Computed values

Within r2SCAN meta-GGA, MnCoB₃ (Cmcm, No. 63) is found to have a mean Bader charge on manganese atoms of 1.00 e, a mean Bader charge on cobalt atoms of 0.27 e and a mean Bader charge on boron atoms of -0.42 e. SrPS₄ (P-1, No. 2) was studied in r2SCAN+rVV10 shifted to the HSE06 gap, where its n(589 nm) at 38° from c equals 2.22, its n (λ = 589 nm, E nearly ⊥ bc) equals 2.25 and its refractive index at 589 nm in a direction 45° from the b axis equals 2.41. VAl₁₃ (C2/m, No. 12) was studied in r2SCAN meta-GGA, where its resistivity–mean free path product along the worst axis equals 22.3 ×10⁻¹⁶ Ω m². Within r2SCAN meta-GGA, Ca₂Ni₆SiB (R-3m, No. 166) is found to have a computed band gap E_g of 0.00 eV. Within r2SCAN meta-GGA, Zr₅PdZn₄ (P4/mmm, No. 123) is found to have a μ_Pd of 0.11 μB. Within r2SCAN meta-GGA, Nb₆Mo₅Ga (Immm, No. 71) is found to have a g(E_F) of 0.56 per eV per atom. IrCu₃ (R-3m, No. 166) was studied in r2SCAN meta-GGA, where its V/N equals 12.4 A^3/atom. Within r2SCAN+rVV10, Y₄CP (C2/c, No. 15) (remark: metallic, and in good metals electrons carry most of the heat) is found to have a ratio of bulk modulus to shear modulus of 1.56, a P-wave velocity V_P of 5.07 km/s, a transverse acoustic velocity of 2.98 km/s, a mean sound velocity v_m of 3.30 km/s, a Debye temperature θ_D of 336 K and a κ_L,min of 0.72 W/(m K). calcium titanate (CaTiO₃) (Cmcm, No. 63) was studied in r2SCAN meta-GGA, where its electron DOS effective mass equals 1.7 m_0, its effective DOS N_c (T = 300 K) equals 5.6e+19 cm⁻³, its energy of the next conduction band above the lowest one equals 0.00 eV, its hole effective mass m_p* equals 1.8 m_0, its m_dh* equals 3.3 m_0 and its effective density of states in the valence band at 300 K equals 1.5e+20 cm⁻³. ScInS₃ (Cmc2₁, No. 36) was studied in r2SCAN+rVV10, where its mean Bader charge on scandium atoms equals 1.90 e, its mean Bader charge on indium atoms equals 1.34 e and its mean Bader charge on sulfur atoms equals -1.08 e. HfTi2Se (Cmcm) was studied in r2SCAN meta-GGA, where its V/N equals 17.4 A^3/atom. Within r2SCAN meta-GGA, LaFe₂Al₈ (Pbam, No. 55) is found to have an electric field gradient V_zz at La of -8.67 ×10²¹ V/m², an EFG asymmetry (La) of 0.43, a magnitude of C_Q(La) of 43.2 MHz and a highest nuclear quadrupole resonance frequency of lanthanum of 9.08 MHz.